At the HSE06 + Boltzmann transport with a constant mean free path level, 1T-Nb2CS2 (r2SCAN structure) (remark: the same calculation in r2SCAN missed its lab check; without dispersion, so weakly bound layers or chains may lie too far apart; so anisotropic that a polycrystal's value can lie far from the mean; numerically unsure, as it hardly conducts in one direction) shows a n_H(295 K) from the magnitude of the mean Hall coefficient of 1.16 ×10²² cm⁻³. At the LAK + Boltzmann transport with a constant mean free path level, Mn5Si3-type Zr5Si3 (r2SCAN structure) (remark: the same calculation in r2SCAN missed its lab check) shows a n_H(295 K) from the magnitude of the mean Hall coefficient of 12.5 ×10²² cm⁻³ and a Hall mobility at 295 K normalized to a 1 nm mean free path of 0.191 cm2/V·s.